First-principles data

SiO2 [C2221], +4.5% uniaxial strain along [001] / PET-MAD-S 1.6 (machine-learned potential) (remark: doubtful: the cell's symmetry or starting geometry may have kept it from a lower structure) / energy relative to the unstrained cell 4.706 meV/atom / uniaxial stress, positive in tension 0.556 GPa
rock salt CaO, +3% uniaxial strain along [110], other dimensions held / LDA / energy relative to the unstrained cell 8.143 meV/atom / uniaxial stress, positive in tension 6.746 GPa
NaLi2BiI6 [R3], +3% biaxial strain in the (0001) plane, other dimensions held / AM05 / energy relative to the unstrained cell 5.850 meV/atom / mean in-plane stress, positive in tension 0.845 GPa
ZrSn3S7Se [P3m1], +1.12% shear strain between [11-20] and [1-100] / rVV10 / energy relative to the unstrained cell 0.399 meV/atom / shear stress 0.477 GPa
3R-ScCuO2, -0.8% uniaxial strain along [1-100] / r2SCAN+D3(BJ)-ATM / energy relative to the unstrained cell 0.479 meV/atom / uniaxial stress, positive in tension -1.520 GPa
Ca3Al2As4 [C2/c], -2.4% biaxial strain in the (010) plane / PET-MAD-S 1.6 (machine-learned potential) / energy relative to the unstrained cell 10.34 meV/atom / mean in-plane stress, positive in tension -3.015 GPa
cubic ZnO2, -0.5% biaxial strain in the (110) plane / PBEsol / energy relative to the unstrained cell 0.393 meV/atom / mean in-plane stress, positive in tension -1.310 GPa
Ag2GaBSSe3 [P1], +2% biaxial strain in the (001) plane, other dimensions held / PBEsol / energy relative to the unstrained cell 7.587 meV/atom / mean in-plane stress, positive in tension 2.851 GPa
In3Ga3Sb2P4 [Cm], -1.6% biaxial strain in the (001) plane / r2SCAN / energy relative to the unstrained cell 5.025 meV/atom / mean in-plane stress, positive in tension -2.015 GPa
MgCN2 [R-3m], +1% biaxial strain in the (11-20) plane / PET-MAD-S 1.6 (machine-learned potential) / energy relative to the unstrained cell 1.890 meV/atom / mean in-plane stress, positive in tension 2.750 GPa
Ba2CuO2F [R-3m], +1% biaxial strain in the (0001) plane / r2SCAN / energy relative to the unstrained cell 0.897 meV/atom / mean in-plane stress, positive in tension 0.658 GPa
Al5C3N [P63mc], +2% biaxial strain in the (0001) plane / PET-MAD-S 1.6+D3(BJ) (machine-learned potential) / energy relative to the unstrained cell 11.06 meV/atom / mean in-plane stress, positive in tension 7.696 GPa